Computed values

Formula, Space group, System, Method, Longest distance from Sb to its first shell of neighbours [Å], Mean transverse strain [%]
BiSbTe₅, No. 8, -2% uniaxial strain along [010], r2SCAN+D3(BJ), 3.474, 0.801